formula, system, theory, WBI for Hf–O (ligand alcohol donor), Hf-O(carboxyl) bond order (Wiberg), lowest Hf–OH Wiberg bond index, highest WBI among the Hf–OH bonds
[Hf(C2H2O3)(OH)4]2- (solvent: water), "distorted octahedral, singlet, ligand bound by 1 alcohol O and 1 carboxyl O; ligand, in any protonation state: glycolate", ωB97M-V/SMD//B3LYP-D4 with no outer waters, 0.65, 0.37, 0.66, 0.71